According to r2SCAN+rVV10, Sr<sub>4</sub>PdBi<sub>2</sub>Sb<sub>2</sub> (space group C2/m) has an average QTAIM charge of Sr of 1.38 e, an average QTAIM charge of Pd of -0.95 e, an average QTAIM charge of Bi of -0.86 e and an average QTAIM charge of Sb of -1.42 e.

According to r2SCAN meta-GGA, FeNi<sub>2</sub> (space group C2/m) has an average QTAIM charge of Fe of 0.44 e and an average QTAIM charge of Ni of -0.22 e.

According to r2SCAN+U, AcNiTcO<sub>6</sub> (space group P312) has an average QTAIM charge of Ni of 1.39 e, an average QTAIM charge of Ac of 2.43 e, an average QTAIM charge of Tc of 2.73 e and an average QTAIM charge of O of -1.09 e.

At the r2SCAN meta-GGA level, Nd3SbO7 (space group Cmcm) shows an average QTAIM charge of Nd of 2.22 e, an average QTAIM charge of Sb of 3.05 e and an average QTAIM charge of O of -1.39 e.